Simulation summary

We ran GGA-PBEsol on LaIrSbO<sub>6</sub> (P312) and found that its magnetic moment is 0.11 μB per atom.

When YSc<sub>4</sub>In<sub>2</sub>N<sub>7</sub> (C2/m) is calculated with GGA-PBEsol (remark: doubtful), the average electronic part of the relative permittivity is 9.572 and the direction-averaged n(0) is 3.094.

We ran DFT-LDA on Ba<sub>2</sub>PbF<sub>6</sub> (Immm) (remark: doubtful: it includes the strain energy of another functional's geometry) and found that its E<sub>form</sub> is -3.73 eV/atom.

When the (1 1 0) surface plane of ScSbSe (P4/nmm) (thickness t = 8.0 Å) is calculated with r²SCAN, the surface energy is 0.50 J/m^2.

We ran DFT-LDA on Sc<sub>15</sub>Mo<sub>3</sub>N<sub>16</sub>F<sub>2</sub> (P-1) (two solute atoms near each other) and found that its electronic DOS in a window of about ±0.4 eV centered on the Fermi energy is 0.294 states/eV per atom.

We ran r²SCAN on Mg<sub>4</sub>La<sub>2</sub>PtLi (Pm) and found that its volume per atom is 24.6 Å³/atom.

We ran HISS on the (1 1 0) surface plane of HfRuFeGa (F-43m) (thickness t = 8.6 Å) and found that its electronic DOS in a window of about ±0.2 eV centered on the Fermi energy is 0.303 states/eV per atom, its spin polarization near the Fermi level is -16.02 % and its largest local spin magnetic moment μ<sub>spin</sub> is 3.027 Bohr magnetons.

When S substituting for O (site 1 of 2) in MgMn2SnO6 (R3) (1 in 24) is calculated with r2SCAN+rVV10, the total magnetic moment per cell is 32 Bohr magnetons and the largest local spin magnetic moment μ<sub>spin</sub> is 4.246 Bohr magnetons.